Calculated properties

amorphous InGaZnO4 of low density (4.75 g/cm³), O atom (bonded to 2 In, 1 Ga and 1 Zn; 2.80 Å from the defect) at an O vacancy (charge +2; the missing O was bonded to 1 In and 3 Zn; nearest metals In at 2.0 Å, Zn at 2.0 Å, Zn at 2.3 Å, Zn at 3.1 Å and Zn at 3.2 Å)
functional: LAK on r²SCAN geometries
remark: such values missed their lab check; a learned potential made the glass
quadrupole coupling C_Q of ¹⁷O: 2.59 MHz